Calculated properties

methylated a-SiO<sub>2</sub> (SiOCH model) with 2.8 Si-CH<sub>3</sub> and 1.4 OH per nm², reaction O-H* + Ir(acac)3 → O-Ir(acac)2* + Hacac (Ir(acac)3 = tris(acetylacetonato)iridium) at a full inhibitor layer of (dimethylamino)trimethylsilane (bound by SiMe3(NMe2) + H* → SiC3H9* + C2H7N; 0.7 per nm²), surface cell area 1.45 nm², p = 10 Pa
functional: transition-state theory on optB88-vdW//r2SCAN+rVV10
remark: not checked against measurements; crowded by its periodic images; one patch of a glass that a learned potential made; the slab may have a lower form; with estimated vibrations
Arrhenius activation energy of the reaction from the adsorbed state at 250 °C: 2.51 eV
base-10 logarithm of the unimolecular rate constant from the adsorbed state in s⁻¹ at 250 °C: -13.6
log₁₀ of the forward reaction rate per surface site (s⁻¹) at 250 °C, back reaction ignored: -15.8